Computed values

With HSEsol, we obtain for AlLiMoOs (110) [F-43m, no. 216] (8.5 Å film) (remark: doubtful: it includes the strain energy of another functional's geometry) a surface energy of 2.74 J/m².
Calculations on lithium cyanide [Pnma, no. 62] with HSE06 hybrid DFT yield a calculated E$_{gap}$ of 7.22 eV.